DFT results

Cd3Zn2Se2Te3 in Imm2, (100) surface, 6.5 Å film
functional: DFT (PBEsol)
valence band maximum below the vacuum level: 5.19 eV

Pb3SnS3Se in R3m, (11-20) surface, 6.3 Å film
functional: HISS+SOC
remark: doubtful: the cell's symmetry or starting geometry may have kept it from a lower structure
valence band maximum below the vacuum level: 4.85 eV

ScSbSe₂Te, free-standing 2D crystal
functional: vdW-DF3-opt2
remark: doubtful
valence band maximum below the vacuum level: 5.04 eV

Sr₂Zn₃O₅ in #71, (010) surface, t_film = 8.4 Å
functional: HSE12s
valence band maximum below the vacuum level: 5.41 eV

Ga₂SeS, I_Se center in a sheet, 1-in-8 replacement
functional: DFT (PBEsol)
remark: doubtful
valence band maximum below the vacuum level: 4.38 eV

K₂PdS₂ in #55, (100) surface, t_film = 13.6 Å
functional: DFT (PBEsol)
valence band maximum below the vacuum level: 3.61 eV

K₂PbSnAs₂ in #156, (112̄0) surface, t_film = 6.3 Å
functional: HISS+SOC
valence band maximum below the vacuum level: 3.66 eV

CsNa₂H₃ in #71, (100) surface, t_film = 8.2 Å
functional: HSE06 hybrid DFT
valence band maximum below the vacuum level: 4.53 eV

cubic double perovskite Ba₂YNbO₆, (110) surface, t_film = 5.9 Å
functional: AM05
valence band maximum below the vacuum level: 4.72 eV

MgBi2F12 in P-1, sheet, 2 layers
functional: HSE06+D3
valence band maximum below the vacuum level: 12.27 eV

Cd₅Se₃Te₂ in #119, (100) surface, t_film = 4.4 Å
functional: HISS
valence band maximum below the vacuum level: 6.22 eV

Hg2SeTe in Pmn21, (010) surface, 9.0 Å film
functional: DFT (PBEsol)
valence band maximum below the vacuum level: 5.03 eV

CuGeO₃, free-standing 2D crystal
functional: BLYP
valence band maximum below the vacuum level: 6.07 eV

ScI₃, free-standing 2D crystal
functional: HSE06 hybrid DFT
valence band maximum below the vacuum level: 6.96 eV

rutile VO₂, (101) surface, t_film = 9.5 Å
functional: HSE06 hybrid DFT
valence band maximum below the vacuum level: 5.83 eV

LaO2 in C2/m, (010) surface, 4.1 Å film
functional: HSE06 hybrid DFT
valence band maximum below the vacuum level: 5.03 eV

MgBeSe₂ in #8, (010) surface, t_film = 9.6 Å
functional: r2SCAN+D3(BJ)-ATM
valence band maximum below the vacuum level: 6.22 eV

Pb₂HgO₂Cl₂ in #12, (010) surface, t_film = 9.7 Å
functional: TASK
valence band maximum below the vacuum level: 5.91 eV

SnZnS2 in P63mc, sheet, 1 layer
functional: MS0
remark: doubtful
valence band maximum below the vacuum level: 4.24 eV

Ga₂AlPAs₂ in #44, (010) surface, t_film = 11.9 Å
functional: HLE16
valence band maximum below the vacuum level: 6.51 eV

ZnInNO in Pca21, (100) surface, 11.7 Å film
functional: HISS
valence band maximum below the vacuum level: 6.32 eV

AlSb in #136, (100) surface, t_film = 11.2 Å
functional: HISS+SOC
valence band maximum below the vacuum level: 5.37 eV
expt.: AlSb (F-43m): ionisation energy 5.2 eV

CsBiSTe in #160, (112̄0) surface, t_film = 6.5 Å
functional: DFT-LDA
valence band maximum below the vacuum level: 4.69 eV

MgCd₃Zn₂S₆ in #157, (101̄0) surface, t_film = 17.9 Å
functional: HSE12
valence band maximum below the vacuum level: 6.94 eV